Computed values

At the r²SCAN+rVV10 level, single Ca atom on free-standing monolayer 1H-WS<sub>2</sub> with a V_WS3 vacancy complex (one W and three neighbouring S, cut from the upper face) (adsorption from the upper side, relaxed) shows a Ca Bader charge of 1.42 e, a local magnetic moment on the Ca atom from Hirshfeld partitioning of 0.00 μ_B, a total magnetization of 0 μ_B, a shortest Ca-S distance of 2.55 angstrom and a shortest Ca-W distance of 3.10 angstrom.

At the r2SCAN level, Ca_Ru at the (10-12) CTB in ruthenium metal (Ru) [P6<sub>3</sub>/mmc] shows a q<sub>Bader</sub>(Ca), tighter site in the fault plane of 1.07 e, a Ca nearest-neighbor distance, tighter site in the fault plane of 2.614 angstrom, a net atomic charge of Ca from Bader analysis, far from the fault of 1.14 e, a nearest-neighbor distance of Ca far from the fault of 2.74 angstrom and a relaxation volume at a bulk-like site far from the fault plane of 7.9 Å^3.

According to r2SCAN, Ca dissolved interstitially in amorphous silicon nitride SiN:H with 20% H (q = 0, ensemble mean over amorphous models, lowest-energy site in each) (remark: the glass is a bond-switching model; the guest binds to a flaw of the glass in some cells) has a Ca Bader charge of 1.58 e and a total magnetization of 0 μ_B.

According to r2SCAN, Ca_Ta at the unstable stacking fault along the 1/2[1-11] slip path on (110) in tantalum metal (Ta) [Im-3m] has a Bader charge on Ca at the site closest to the fault plane of 1.10 e, a distance between calcium and its closest atom, for Ca on the site nearest the fault plane of 2.94 angstrom, a net atomic charge of Ca from Bader analysis, far from the fault of 1.10 e, a nearest-neighbor distance of Ca far from the fault of 2.982 angstrom and a relaxation volume at a bulk-like site far from the fault plane of 8.4 Å^3.

At the r²SCAN (VASP) level, Ca_Ga at the (111) CTB in gallium(III) phosphide (GaP) [F-43m] (ortho-twin, in the -1 charge state) shows a Bader charge on Ca at the site closest to the fault plane of 1.4 e, a closest calcium–phosphorus contact at the position nearest the plane of the fault of 2.661 angstrom, an off-center displacement of Ca at the site closest to the fault plane of 0.06 angstrom, a net atomic charge of Ca from Bader analysis, far from the fault of 1.4 e, a shortest Ca–P bond length far from the fault of 2.659 angstrom and a Ca off-site displacement (far from the fault plane) of 0.04 angstrom.

At the r²SCAN (VASP) level, Ca_Al at the (111) intrinsic stacking fault in aluminum (Al) [Fm-3m] shows a Bader charge on Ca at the site closest to the fault plane of 1.1 e, a closest calcium–aluminum contact at the position nearest the plane of the fault of 2.931 angstrom, an off-center displacement of Ca at the site closest to the fault plane of 0.07 angstrom, a net atomic charge of Ca from Bader analysis, far from the fault of 1.1 e, a shortest Ca–Al bond length far from the fault of 2.918 angstrom and a Ca off-site displacement (far from the fault plane) of 0.00 angstrom.

At the r2SCAN level, an interstitial Ca atom in hydrogenated amorphous carbon (a-C:H) containing 36 at.% H (q = +1, ensemble mean over amorphous models, lowest-energy site in each) (remark: the glass is a bond-switching model; charge or spin leaves the guest in some cells) shows a Ca Bader charge of 1.46 e and a total magnetization of 1 μ_B.